Formula & Symmetry & Case & Method & Remark & E$_{form}$ [eV] \\
\hline
Mg3Y3CuZnGa & P3 & neutral Ga-on-Y antisite, 27-atom cell, from the pure elements & GGA-PBEsol & - & 1.4 \\
Mg$_{2}$HfSnO$_{6}$ & R3, no. 146 & neutral magnesium-site vacancy (VMg) (site 2 of 2), 40-atom supercell, elemental reference states & r2SCAN meta-GGA & - & 9.3 \\
ordered Mg$_{0.25}$Zn$_{0.75}$O & I4/mmm, no. 139 & neutral zinc-site vacancy (VZn) (site 1 of 2), 40-atom supercell, elemental reference states & r²SCAN+D4 & doubtful: it includes the strain energy of another functional's geometry & 4.5 \\
HfTe & P$\bar{6}$m2, no. 187 & neutral hafnium antisite on the tellurium site (HfTe), 36-site supercell, μ_Te at the Te-rich limit & GGA-PBEsol & - & 6.1 \\
Y$_{2}$VIr$_{3}$ & R$\bar{3}$m, no. 166 & neutral yttrium antisite on the vanadium site (Y$_{V}$), 24-atom supercell, elemental reference states & r²SCAN+SOC & doubtful: it includes the strain energy of another functional's geometry & 1.3 \\
Sr$_{3}$LaFe$_{4}$O$_{12}$ & Im$\bar{3}$m, no. 229 & neutral strontium-site vacancy (VSr), 40-atom supercell, elemental reference states & GGA-PBEsol & doubtful & 7.4 \\
Pt3B & P2221 & neutral Pt vacancy (site 2 of 3), 32-atom cell, Pt-rich & r2SCAN meta-GGA & - & 1.2 \\
Hf$_{3}$SnSSe$_{7}$ & P3m1, no. 156 & neutral selenium-site vacancy (VSe) (site 5 of 7), 36-atom supercell, elemental reference states & r²SCAN+D3(BJ) & - & 4.1 \\
ordered Ga$_{0.75}$Al$_{0.25}$P$_{0.5}$Sb$_{0.5}$ & Pm, no. 6 & neutral phosphorus antisite on the antimony site (PSb) (next to 4 Ga), 32-atom supercell, elemental reference states & DFT-LDA & doubtful: it includes the strain energy of another functional's geometry & -0.4 \\
ordered YSc$_{0.5}$Ga$_{0.5}$N$_{2}$ & C2/m, no. 12 & neutral gallium antisite on the yttrium site (GaY), 32-atom supercell, elemental reference states & r²SCAN+D3(BJ) & doubtful: it includes the strain energy of another functional's geometry & 3.5 \\
InP & - & neutral indium-site vacancy (VIn), 32-site supercell, μ_In at the In-rich limit & r2SCAN meta-GGA & - & 4.8 \\
ordered Hg$_{0.5}$Cd$_{0.5}$S$_{0.5}$Te$_{0.5}$ & R3m, no. 160 & neutral cadmium antisite on the mercury site (CdHg), 28-atom supercell, elemental reference states & MACE-MPA-0+D3(BJ) (machine-learned potential) & - & -0.8 \\
NbRh$_{7}$ & Fm$\bar{3}$m, no. 225 & neutral niobium antisite on the rhodium site (NbRh) (next to 12 Rh), 32-site supercell, μ_Nb at the Nb-rich limit & GGA-PBEsol & - & -2.2 \\
Zr$_{3}$Ru$_{2}$Si$_{4}$ & C2/m, no. 12 & neutral silicon-site vacancy (VSi) (9-fold site), 27-atom supercell, elemental reference states & PET-OMAD-S (machine-learned potential) & - & 3.5 \\
Pd$_{9}$AuSn$_{2}$ & P4/mmm, no. 123 & neutral palladium-site vacancy (VPd) (site 4 of 4), 24-atom supercell, elemental reference states & r2SCAN meta-GGA & - & 1.0 \\
Hf5ZrC3N3 & Amm2 & neutral C vacancy (next to 6 Hf), 24-atom cell, from the pure elements & GGA-PBEsol & - & 1.7 \\
Au$_{4}$AgCu$_{2}$Sn$_{5}$ & P3m1, no. 156 & neutral gold-site vacancy (VAu) (site 2 of 4), 36-atom supercell, elemental reference states & optPBE-vdW & doubtful: it includes the strain energy of another functional's geometry & 0.2 \\
BaRh$_{2}$Si$_{9}$ & P$\bar{1}$, no. 2 & neutral rhodium-site vacancy (VRh) (site 1 of 2), 48-atom supercell, elemental reference states & r2SCAN meta-GGA & - & 4.5 \\
Bi2Sb2Se3Te3 & - & neutral Sb-on-Te antisite (3-fold site) in a sheet, 20-atom cell, from the pure elements & DFT-LDA & doubtful: it includes the strain energy of another functional's geometry & 1.5 \\
Zr5In3 & P63/mcm & neutral In-on-Zr antisite (8-fold site), 32-atom cell, Zr-rich & DFT-LDA & doubtful: it includes the strain energy of another functional's geometry & 1.4 \\
LiAlSe2 & I-42d & neutral Se vacancy, 32-atom cell, from the pure elements & rSCAN & doubtful: it includes the strain energy of another functional's geometry & 3.7 \\
YAuSi & P$\bar{6}$m2, no. 187 & neutral gold-site vacancy (VAu), 36-atom supercell, elemental reference states & MS1 & doubtful: it includes the strain energy of another functional's geometry & 2.4 \\
MnCo$_{3}$Ga$_{2}$ & P$\bar{3}$m1, no. 164 & neutral cobalt antisite on the gallium site (CoGa) (site 1 of 3), 36-atom supercell, elemental reference states & SOGGA & doubtful: it includes the strain energy of another functional's geometry & 1.7 \\
ScAgGa & P31m, no. 157 & neutral scandium antisite on the gallium site (ScGa), 27-atom supercell, elemental reference states & r2SCAN meta-GGA & - & 0.4 \\
SrPt$_{3}$ & R$\bar{3}$m, no. 166 & neutral oxygen in an interstitial position (O$_{i}$), 36-site supercell, μ_Sr at the Sr-rich limit & HSE06 hybrid DFT & doubtful: it includes the strain energy of another functional's geometry & -0.4 \\
ordered MoS$_{0.5}$Te$_{1.5}$ & P3m1, no. 156 & neutral tellurium-site vacancy (VTe) (site 2 of 3), 24-atom supercell, elemental reference states & GGA-PBEsol & doubtful: it includes the strain energy of another functional's geometry & 2.4 \\
ZrGe$_{4}$SiN$_{8}$ & R3m, no. 160 & neutral nitrogen-site vacancy (VN) (next to 3 Ge and 1 Si), 28-atom supercell, elemental reference states & GGA-PBEsol & - & 3.1 \\
WMo$_{2}$S$_{6}$ & Cm, no. 8 & neutral sulfur antisite on the molybdenum site (SMo), 36-atom supercell, elemental reference states & r²SCAN+D3(BJ)-ATM & doubtful: it includes the strain energy of another functional's geometry & 6.4 \\
RhAg$_{7}$ & Fm$\bar{3}$m, no. 225 & neutral rhodium-site vacancy (VRh), 32-site supercell, μ_Ag at the Ag-rich limit & GGA-PBEsol & - & 1.3 \\
MnCoNi$_{6}$ & C2/m, no. 12 & neutral nickel-site vacancy (VNi) (next to 1 Co, 3 Mn and 8 Ni), 32-atom supercell, elemental reference states & GGA-PBEsol & - & 1.8 \\
BaWN3 & P1 & neutral N vacancy (site 4 of 6), 30-atom cell, from the pure elements & DFT-LDA & doubtful: it includes the strain energy of another functional's geometry & 3.2 \\
TiTaFeCo & F$\bar{4}$3m, no. 216 & neutral tantalum antisite on the iron site (TaFe), 32-atom supercell, elemental reference states & r2SCAN meta-GGA & - & 1.3 \\